First-principles data

Within transition-state theory on RPBE//r²SCAN+rVV10, the etch step (*Si)2(*SiBr)SiBr + HCl(g) → (*Si)2SiBrCl + *SiHBr (HCl breaking the Si-Si dimer bond) on Si(100)-(2×1), with one Br on each dimer atom (1.18 nm² cell) (remark: r2SCAN+rVV10 missed its lab check on barriers) is found to have a log10 of the rate of crossing the barrier in s⁻¹ (from the gas at 1 Torr, per free site, 25 °C) of -43.3, a log10 of the rate of crossing the barrier in s⁻¹ (from the gas at 1 Torr, per free site, 250 °C) of -23.6 and a log10 of the rate of crossing the barrier in s⁻¹ (from the gas at 1 Torr, per free site, 600 °C) of -13.0.
The reaction O-Si(nPr)(OMe)2* + H2O → O-Si(nPr)(OH)(OMe)* + MeOH (co-reactant's ligand exchange; following O-H* + Si(nPr)(OMe)3 → O-Si(nPr)(OMe)2* + MeOH; the grafted Si is bonded to one O of the surface) on α-cristobalite SiO<sub>2</sub>(101) with single silanols (one OH per surface Si) at 4.9 per nm² (1.63 nm² supercell) was studied in transition-state theory on ωB97M-V//r²SCAN+rVV10 (remark: r2SCAN+rVV10 missed its lab check on barriers; a higher saddle may lie on the way), where its log10 of the rate of crossing the barrier in s⁻¹ (from the gas at 1 Torr, per free site, 100 °C) equals -10.0, its log10 of the rate of crossing the barrier in s⁻¹ (from the gas at 1 Torr, per free site, 200 °C) equals -7.8, its log10 of the rate of crossing the barrier in s⁻¹ (from the gas at 1 Torr, per free site, 300 °C) equals -6.3, its log10 of the rate of crossing the barrier in s⁻¹ (from the gas at 1 Torr, per free site, 400 °C) equals -5.3, its log10 of the rate constant of crossing the barrier in s⁻¹ (from the adsorbed state, 100 °C) equals -6.7 and its log10 of the rate constant of crossing the barrier in s⁻¹ (from the adsorbed state, 200 °C) equals -2.9.